First-principles data

With PET-OMat-S (machine-learned potential), we obtain for RbTlCuAuI4 (space group C2) a volume of 43.0 Å³ per atom.